First-principles data

[HSE06 on r2SCAN+rVV10 geometries] parallel-stacked bilayer InSe in the AbbA BccB configuration, biaxially strained by -4%, stacking written from the bottom layer up, anion sites capitalized (remark: not checked against measurements): theoretical band gap = 2.60 eV
[DFT (r2SCAN)] wurtzite GaN with Li on 12.5% of the cation sites and Nb on 12.5% of the cation sites, stress-free, one quasi-random Ga36Li6Nb6N48 cell (remark: the same calculation in HSE06 missed its lab check): theoretical band gap (counting any defect levels) = 0.40 eV
[HSE06 on r2SCAN+rVV10 geometries] Ruddlesden-Popper phase Ba3Ti2O7, (001) film at 0% biaxial strain, space group Fmm2 (remark: not checked against measurements): theoretical band gap = 3.77 eV
[DFT-PBEsol] hafnium-doped zinc blende AlN, 6.25% of cation sites, with vacancy compensation on 2.08% of cation sites, σ = 0, single SQS configuration, Al44Hf3N48 (remark: the same calculation in HSE06 missed its lab check): theoretical band gap (counting any defect levels) = 1.70 eV
[HSE06 on r2SCAN+rVV10 geometries] wurtzite Ga0.75Sc0.25N doped with 2.08% Gd on the cation sites, no applied stress, one quasirandom Ga35Sc12GdN48 supercell, lowest-energy route found for polarity inversion of 48 f.u., path unconstrained (remark: 4f levels left out): theoretical band gap (at the transition state) = 3.22 eV
[HSE06 on r2SCAN+rVV10 geometries] magnesium and vanadium co-doped zinc blende AlN, 33.3 at.% Mg and 16.7 at.% V on the cation sublattice, σ = 0, single SQS configuration, Al24Mg16V8N48 (remark: this method missed its lab check): theoretical band gap (counting any defect levels) = 0.82 eV
[HSE06 on r2SCAN+rVV10 geometries] orthorhombic antipolar ZrO2 (space group No. 61, Pbca) containing aluminum on 6.25% of its cation sites and charge-balancing oxygen vacancies on 1.56% of its O sites, Zr30Al2O63 SQS supercell, one configuration, matched to the polar phase's (001) plane at +3% biaxial strain, own lowest-energy orientation (remark: not checked against measurements): theoretical band gap (counting any defect levels) = 5.12 eV
[DD-PBE0 on r2SCAN+rVV10 geometries] perovskite-structured SrTiO3, epitaxial (001) film fully strained on LaNiO3, I4cm phase (remark: not checked against measurements): theoretical band gap = 3.71 eV
[HSE06 on r2SCAN+rVV10 geometries] Ruddlesden-Popper phase Sr2TiO4, epitaxial (001) film fully strained on LaNiO3, I4/mmm phase (remark: not checked against measurements): theoretical band gap = 3.67 eV
[HSE06 on r2SCAN+rVV10 geometries] (Ca, Ta)-codoped AlN in the rocksalt structure (33.3% and 16.7% of cation sites, respectively), σ = 0, single SQS configuration, Al24Ca16Ta8N48 (remark: this method missed its lab check): theoretical band gap (counting any defect levels) = 2.54 eV
[DFT-PBEsol] antipolar orthorhombic (Pbca) HfO2 with Al on 6.25% of the cation sites and Nb on 6.25% of the cation sites, stress-free, one quasi-random Hf28Al2Nb2O64 cell (remark: not checked against measurements): theoretical band gap (counting any defect levels) = 3.11 eV
[r2SCAN+rVV10] Ga0.75Sc0.25N:Gd (16.7 cat%), layered hexagonal structure with the layers fixed flat, σ = 0, single SQS configuration, Ga28Sc12Gd8N48 (remark: the same calculation in HSE06 missed its lab check; 4f levels left out): theoretical band gap (counting any defect levels) = 1.61 eV